| crystal | symmetry | system | method | calculated band gap [eV] |
|---|---|---|---|---|
| In2Al2GaN4As | Imm2 | - | r2SCAN | 0.00 |
| ScAgHfS4 | Imma | cell parameters taken from ScAgTiS4 | HSEsol | 1.11 |